Simulation summary

rMS-RPBEl predicts that Cl4CsF2KMn (I-4m2) has a maximum local spin moment of 2.901 μ_B. PBEsol+SOC gives Gd2CN2O2 (P-3m1) a maximum local spin moment of 6.738 μ_B and a maximum absolute site-resolved orbital moment m_orb of 0.015 μ_B. DFT (PBEsol) predicts that AuCrSe2 (R3m) has a maximum local spin moment of 2.872 μ_B. HSE06+D3(BJ) predicts that CoO4Rh (P2/m) has a maximum local spin moment of 1.063 μ_B. optB86b-vdW predicts that AlCoMn2 (F-43m) (remark: doubtful: the run may have ended in a false, metastable or unconverged electronic or spin state) has a maximum local spin moment of 2.997 μ_B. hybrid DFT (HSE06) predicts that BaMn2OSb2 (P4/mmm) has a maximum local spin moment of 3.977 μ_B. Experimentally, unstrained GeNi2O4 (spinel, Fd-3m) has an ordered moment of 2.2 μB (for Ni, neutron diffraction). DFT (r2SCAN) predicts that spinel GeNi2O4 (under biaxial strain of +2% in the (001) plane, other dimensions fixed) has a maximum local spin moment of 1.683 μ_B, a strain energy per atom of 11.15 meV per atom and a direction-averaged in-plane stress σ_ip (positive for tension) of 8.572 GPa. sX-LDA predicts that Gd3SSc (Pm-3m) has a maximum local spin moment of 7.189 μ_B.